Computed values

AlAs, film, in (10-10) orientation,, about 14 Å thick, with N for the outermost As / PBE+D3(BJ) / ionization potential: 4.7 eV
hcp Cd(10-10) surface (P63/mmc), 10.2 Å film / PBEsol / work function: 4.2 eV [experiment: Cd (P63/mmc): work function = 4 eV (photoelectric)]
ordered TiSi1.5Ge0.5(100) surface (C2), 6.4 Å film / optB88-vdW / work function: 4.5 eV
pyrite-type PtP2 (Pa-3) / HSE06 / calculated band gap: 1.8 eV
Nb2WCN2 (P3m1) / PET-OMAD-S (machine-learned potential) / elastic constant C44: 199.7 GPa / Poisson's ratio (Hill average): 0.238 / longitudinal speed of sound in a polycrystal: 7.419 km/s / transverse speed of sound in a polycrystal: 4.352 km/s / elastic Debye temperature: 654.1 K
ordered In0.5Al0.5N(11-20) surface (P3m1), 4.9 Å film / LDA / electron affinity: 4.7 eV
Sc2O3 (R-3c) / PBEsol / lattice constant a: 5.314 Å / lattice constant c: 14.13 Å
TaMoCN (P3m1) / PBEsol / energy of formation: -0.6 eV per atom
wurtzite ZnO (P63mc) / PBE / calculated smallest direct gap: 0.735 eV [experiment: band gap = 3.37 eV (wurtzite, bulk)]
ScInN2 (C2/m) / LDA (remark: doubtful: it includes the strain energy of another functional's geometry) / energy of formation: -1.1 eV per atom
W3Ag (Cmmm), (010) surface, 6.6 Å film / r2SCAN+rVV10 / calculated band gap: 0.0 eV
ordered Ga0.25Al0.75P0.25As0.75 (Cm) / PBE / lattice constant a: 13.31 Å / lattice constant b: 4.018 Å / lattice constant c: 6.951 Å / density: 3.687 g/cm³ / mean distance to the nearest neighbour: 2.435 Å / β of the conventional cell: 100.1 °
ordered GaP0.4As0.6(11-20) surface (R3m), 5.9 Å film / PBEsol / surface energy: 0.8 J/m²
CdSnO3 (C2/m) / PBEsol / energy of formation: -1.4 eV per atom
ordered Mg3Sb0.5PAs0.5 (C2/m) / PBEsol / volume: 23 Å³ per atom
Sn3PtSe2S6 (R-3m) / PBEsol / density: 5.322 g/cm³ / mean distance to the nearest neighbour: 2.486 Å / lattice constant a: 7.462 Å / lattice constant c: 17.50 Å / mean distance from S to its 3 nearest neighbours: 2.511 Å / mean distance from Se to its 3 nearest neighbours: 2.706 Å